| Crystal | Symmetry | Functional | Remark | Magnetic moment [μ_B/atom] | experimental value |
|---|---|---|---|---|---|
| cesium indium iodide (Cs8In11I) | R-3c | r2SCAN+rVV10 | - | 0.00 | - |
| copper silicide (CuSi3) | C2/m | r2SCAN | - | 0.00 | - |
| L12 Ni3Pt | Pm-3m | r2SCAN | - | 0.71 | saturation moment per atom = 0.415 μB (Cu3Au type, 0 K, ordered state) |
| Au3BeAl5 intermetallic | Imm2 | r2SCAN | - | 0.00 | - |
| Bi2B9S9 | P-1 | r2SCAN+rVV10 | - | 0.00 | - |
| cobalt carbide (CoC4) | P-3m1 | r2SCAN+rVV10 | the magnetic order is undecided | 0.32 | - |
| YPO4 | Cmcm | r2SCAN | - | 0.00 | - |
| YFeSiH | P4/nmm | r2SCAN | - | 0.00 | - |
| Ni4Ge3Si | P21/m | r2SCAN | - | 0.00 | - |
| strontium ruthenium oxide (SrRu2O4) | I41/amd | r2SCAN | the magnetic order is undecided | 0.29 | - |
| gallium boride (Ga7B3) | P-3m1 | r2SCAN | - | 0.00 | - |
| In2Ge3Sb2 | Pc | r2SCAN+rVV10 | - | 0.00 | - |
| thallium palladium titanium oxide (TlPd2TiO5) | P21/c | r2SCAN | - | 0.00 | - |
| Y2CoSe | Cmcm | r2SCAN | - | 0.00 | - |
| tantalum technetium oxide (TaTcO4) | I41md | HSE06 | - | 0.00 | - |
| Ra2LaTaO6 | R-3 | r2SCAN | - | 0.00 | - |
| Sc5C3As | Cmcm | r2SCAN | the magnetic order is undecided | 0.11 | - |
| vanadium selenide (V5Se6) | P-31m | r2SCAN+rVV10 | - | 0.00 | - |
| Cd4GeTe2Se4 | Cc | HSE06+D3 | - | 0.00 | - |
| CaPd5C3 | P-3 | r2SCAN | - | 0.00 | - |
| SrGa2GeN4 | Pca21 | r2SCAN | - | 0.00 | - |
| InRhVO6 | P42nm | r2SCAN | - | 0.11 | - |
| Rb2Au2Sn intermetallic | Fdd2 | r2SCAN | - | 0.00 | - |
| W2RhZn | Pmmn | r2SCAN | - | 0.00 | - |